According to r2SCAN+rVV10, a free-standing (100) slab of monoclinic (P21/c) ZrO2 with 6 cation layers (bare 1×2 slab) (remark: not checked against measurements) has a layer-averaged cation Bader charge (cation layer 1 from the surface, mean of top and bottom) of 2.58 e, a layer-averaged cation Bader charge (cation layer 2 from the surface, mean of top and bottom) of 2.66 e and a layer-averaged cation Bader charge (cation layer 3 from the surface, mean of top and bottom) of 2.67 e. According to r2SCAN+rVV10, a slab model of the antipolar orthorhombic Pbca HfO2 (010) surface (free-standing, 6 cation layers) (2 adsorbed H2O per face per 50 Å² surface unit cell, indices based on a 10.0 × 5.2 × 5.0 Å unit cell) (remark: not checked against measurements) has a layer-averaged cation Bader charge (cation layer 1 from the surface, mean of top and bottom) of 2.65 e, a layer-averaged cation Bader charge (cation layer 2 from the surface, mean of top and bottom) of 2.66 e and a layer-averaged cation Bader charge (cation layer 3 from the surface, mean of top and bottom) of 2.66 e.